DFT results

Compound  Symmetry  Method  Remark  Bulk modulus [GPa]
tetragonal Ga3Ni2Mn  P4/mmm, no. 123  r²SCAN  not the ground state  135